DFT results

r2SCAN+U, at the ground state's structure predicts that Ba6Y2Ga4O15 (space group P2/c, no. 13) has an estimated depth of the Ce³⁺ 5d level below the conduction band edge of -0.12 eV.